Computed values

Task: estimate the HSE06 result for interstitial Ag in Ga7AlAs8 [No. 216] (chemically ordered alloy).
Answer: distance between Ag and its nearest neighbor Al in the +1 charge state 2.60 Å